{"formula": "Sr4SnTe5", "sg": "I4/mmm", "xc": "r2SCAN+SOC", "mean electron effective mass [m_e]": 0.14}
{"formula": "MgHg2ZnTe4", "sg": "P-4m2", "xc": "MS-B86bl", "mean electron effective mass [m_e]": 0.05}
{"formula": "Cs2Mg2SnTe4", "sg": "C2/m", "xc": "MS0", "remark": "doubtful", "mean electron effective mass [m_e]": 0.44}
{"formula": "Ba3GeO5", "sg": "P-43m", "xc": "r²SCAN", "mean electron effective mass [m_e]": 0.41}
{"formula": "MgZn5Se6", "sg": "P3m1", "xc": "AM05", "mean electron effective mass [m_e]": 0.11}
{"formula": "In3Al2As3P2", "sg": "Cm", "xc": "HSE06", "mean electron effective mass [m_e]": 0.10}
{"formula": "Fr3ScF6", "sg": "I4/m", "xc": "GGA-PBEsol", "mean electron effective mass [m_e]": 0.39}
{"formula": "Ag2LiGaF6", "sg": "Fm-3m", "xc": "MVS", "mean electron effective mass [m_e]": 0.48}
{"formula": "CaAl2Ge2O8", "sg": "P-3", "xc": "r²SCAN", "mean electron effective mass [m_e]": 0.44}
{"formula": "Cd5S3Te2", "sg": "Imm2", "xc": "GGA-PBEsol", "remark": "doubtful: the gap is so narrow that the bands may be inverted", "mean electron effective mass [m_e]": 0.06}
{"formula": "MgGeP2O8", "sg": "C2/m", "xc": "GGA-PBEsol", "mean electron effective mass [m_e]": 0.57}
{"formula": "MgGa2Te4", "sg": "R-3m", "xc": "HSE06+D3(BJ)", "mean electron effective mass [m_e]": 0.11}
{"formula": "SrCaBi2O6", "sg": "R3", "xc": "r2SCAN+D3(BJ)-ATM", "mean electron effective mass [m_e]": 1.77}
{"formula": "CaNa2S2", "sg": "P-3m1", "xc": "mBEEF", "mean electron effective mass [m_e]": 0.34}
{"formula": "Rb2KTlBr4", "sg": "P2/m", "xc": "LDA", "mean electron effective mass [m_e]": 0.51}
{"formula": "Cs2KInBrCl3", "sg": "Pm", "xc": "r²SCAN", "mean electron effective mass [m_e]": 0.69}